Ta3Ag3Sn2 (space group P4mm) | PET-OMat-S (machine-learned potential) | formation energy: 0.1 eV/atom
Fe$_7$Co$_4$Ni$_3$ (space group Pm) | PBEsol | formation energy: 0.0 eV/atom
LiCuBr$_2$ (space group P$\bar{4}$m2) | B3PW91 | theoretical smallest direct gap: 3.001 eV
cubic double perovskite Ba$_2$YNbO$_6$, +2% biaxial strain in the (111) plane, other dimensions held | LAK (remark: doubtful: the result may have an error that comes from the set-up or the analysis) | electron effective mass: 0.81 m_e
cinnabar-type CdTe, on the lattice of HgTe | MACE-MPA-0+D3(BJ) (machine-learned potential) | elastic constant C44: 19.08 GPa | Poisson's ratio (Hill average): 0.339 | longitudinal speed of sound in a polycrystal: 3.296 km/s | transverse speed of sound in a polycrystal: 1.625 km/s | elastic Debye temperature: 173.3 K [measured: unstrained CdTe (F-43m): Poisson's ratio = 0.4; unstrained CdTe (zinc blende, F-43m): Debye temperature = 163 K (from elastic constants); unstrained CdTe (zincblende, F-43m): longitudinal speed of sound = 3.4 km/s (300 K), transverse speed of sound = 1.7 km/s (300 K)]
YPt$_2$Si$_2$ (space group P4/nmm) | WC | density of states within about 0.2 eV of the Fermi level: 0.491 states/eV per atom
half-Heusler ThPtSn | r2SCAN | volume: 26 Å³/atom
Ga2SeS (space group P-6m2) | PBE+D3(BJ) | lattice constant a: 3.681 Å | lattice constant c: 15.57 Å | density: 4.551 g/cm³ | mean distance to the nearest neighbour: 2.406 Å
Nb2AsP (space group Imm2) | PBE | formation energy: -0.8 eV/atom
Ga6P3As2Sb (space group Cm), +1% biaxial strain in the (010) plane | r2SCAN | theoretical smallest direct gap: 0.593 eV
alpha-WO$_3$ (space group P4/nmm), +1% uniaxial strain along [110] | GW (G0W0 from PBE) | theoretical smallest direct gap: 1.126 eV [measured: unstrained WO3 (P21/c): smallest direct gap = 3.5 eV (direct optical gap, photoelectrochemical)]
ordered Mg$_{0.5}$Zn$_{0.5}$Se (space group R3m) | r2SCAN | volume: 24 Å³/atom